r²SCAN ΔSCF run on amorphous InGaZnO4, O atom (neighbours Ga at 1.85 Å (which has 4 O), Ga at 1.89 Å (4 O), In at 2.15 Å (6 O); 2.51 Å from the defect) at an O vacancy (charge +2; the missing O was bonded to 2 Ga and 1 Zn; nearest metals Zn at 1.6 Å, Ga at 2.3 Å, Ga at 2.3 Å, Ga at 2.6 Å and Ga at 3.2 Å) (remark: not checked against measurements; a learned potential made the glass; without the cell's charged background, about 0.2 eV higher per unit of positive charge) finished: O 1s binding energy relative to the average for oxygen in the defect-free film = 0.75 eV